## Sc4IrCu2Al [R-3m], copper-site palladium (Pd_{Cu}), 1 in 8
HSE06 results
density of states within about 0.4 eV of the Fermi energy: 0.469 states/eV per atom

## Mg3RhAg2 [P-3m1]
PBEsol results
density of states within about 0.4 eV of the Fermi energy: 0.326 states/eV per atom

## SrPdAg [Imma]
HSE12 results
density of states within about 0.4 eV of the Fermi energy: 0.244 states/eV per atom

## Hf2TiV2S10 [P-3m1], vanadium-site niobium (Nb_{V}), 1 in 6
rVV10 results
density of states within about 0.4 eV of the Fermi energy: 0.375 states/eV per atom
spin polarization ratio near the Fermi energy: 62.63 %
total magnetic moment per cell: 5.992 μB
max. atomic spin moment m_s: 1.290 μB

## Ti2V2GeSi [P4mm], neutral germanium vacancy (Vac_{Ge}), 24-atom cell
optB88-vdW results
density of states within about 0.4 eV of the Fermi energy: 0.822 states/eV per atom

## BaGa3Si [I4mm], neutral Si-on-Ga antisite (4-fold site), 45-atom cell
HSE12s results
density of states within about 0.4 eV of the Fermi energy: 0.231 states/eV per atom

## SrCo3B2 [P6/mmm], neutral cobalt vacancy (V_{Co}), 36-atom cell
HISS results
density of states within about 0.4 eV of the Fermi energy: 0.113 states/eV per atom

## YCo2Si2 [I4/mmm], neutral cobalt vacancy (V_{Co}), 25-atom cell
HSE06 results
density of states within about 0.4 eV of the Fermi energy: 0.274 states/eV per atom

## TiAgCu4 [F-43m], copper-site zinc (Zn_{Cu}), 1 in 16
r²SCAN+SOC results
density of states within about 0.4 eV of the Fermi energy: 0.546 states/eV per atom

## Ti4CoSn [P4/mcc], tin-site cadmium (Cd_{Sn}), 1 in 4
r2SCAN results
density of states within about 0.4 eV of the Fermi energy: 1.244 states/eV per atom

## Pd2Al [Pnma], Si substituting for Al, 1 in 8
PBEsol results
density of states within about 0.4 eV of the Fermi energy: 0.350 states/eV per atom

## palladium ditelluride [P-3m1], palladium-site beryllium (Be_{Pd}), 1 in 9
PBEsol results
density of states within about 0.4 eV of the Fermi energy: 0.440 states/eV per atom